{"formula": "Ti2CsCl7", "sg": "P2/c", "xc": "r2SCAN+U+rVV10", "largest local spin moment inside an integration sphere [μB]": 0.79, "energy by which the best altermagnetic configuration is favored over the best non-altermagnetic one [meV per magnetic atom]": -2.5}